Computed values

compound & case & theory & bond order (Wiberg) of the Hf–N linkage to the departing fragment & charge of the central Hf in Knizia's intrinsic atomic orbital scheme [e] & IAO charge on the leaving N [e] \\
\hline
intermediate in the aqueous cleavage of the Hf-N bond of HfF3-NHHf(OH)3 (a cluster model of the oxidised surface of a nitride of Hf) by HCl & 3 further explicit waters, etchant at 1 mol/L, its parts already together, a path on which the metal first binds the new group; at this point: with the bond whole and a new group other than water on the metal & ωB97M-V/SMD//B3LYP-D4 & 0.49 & 1.74 & -0.98 \\